gas-phase reaction NiCl2(PMe3)2 → NiCl2(PMe3) + PMe3; a collision-limit estimate on r²SCAN-D4//PBE0-D3(BJ) (remark: not checked against measurements; a ground state's spin is unsure); upper limit of log10 k∞ (k∞ in s⁻¹) at 200 °C: 4.2; upper limit of log10 k∞ (k∞ in s⁻¹) at 300 °C: 7.0; upper limit of log10 k∞ (k∞ in s⁻¹) at 400 °C: 9.0
the gas-phase reaction InMe(NH2)2 → InMe(NH2) + NH2; a collision-limit estimate on ωB97M-V//PBE0-D3(BJ) (remark: not checked against measurements); upper limit of log10 k∞ (k∞ in s⁻¹) at 200 °C: -15.8; upper limit of log10 k∞ (k∞ in s⁻¹) at 300 °C: -9.8; upper limit of log10 k∞ (k∞ in s⁻¹) at 400 °C: -5.6
gas-phase reaction In(dmp)3 → In(dmp)2 + dmp, dmp: 3-dimethylaminopropyl; a collision-limit estimate on ωB97M(2)//PBE0-D3(BJ) (remark: not checked against measurements); upper limit of log10 k∞ (k∞ in s⁻¹) at 200 °C: -8.3; upper limit of log10 k∞ (k∞ in s⁻¹) at 300 °C: -2.9; upper limit of log10 k∞ (k∞ in s⁻¹) at 400 °C: 0.8
gas-phase reaction Al(dmamp)3 → Al(dmamp)2 + dmamp, dmamp: 1-dimethylamino-2-methyl-2-propoxo; a collision-limit estimate on PBE0-D3(BJ) (remark: not checked against measurements); upper limit of log10 k∞ (k∞ in s⁻¹) at 200 °C: -30.1; upper limit of log10 k∞ (k∞ in s⁻¹) at 300 °C: -21.0; upper limit of log10 k∞ (k∞ in s⁻¹) at 400 °C: -14.7